DFT results

Calculations on Pd$_6$Au$_5$In in P2/m with PBEsol yield an average nearest-neighbor distance at the 12-coordinate In site of 2.831 Å.

With r2SCAN, we obtain for Pd5In in C2/m an average nearest-neighbor distance at the 12-coordinate In site of 2.806 Å.

With PBEsol, we obtain for Co3Cu2In in C2/m an average nearest-neighbor distance at the 12-coordinate In site of 2.630 Å.

With PBEsol, we obtain for Ag2CuIn2 in C2/m an average nearest-neighbor distance at the 12-coordinate In site of 3.028 Å.